Calculated properties

We ran r²SCAN on AlLaO3 in I4/mcm, tetragonal (plane: (0 0 1), along: 1 0 0) and found that its theoretical shear strength of the (001) planes in the a direction is 34.3 GPa and its critical shear strain γc at peak stress is 30 %.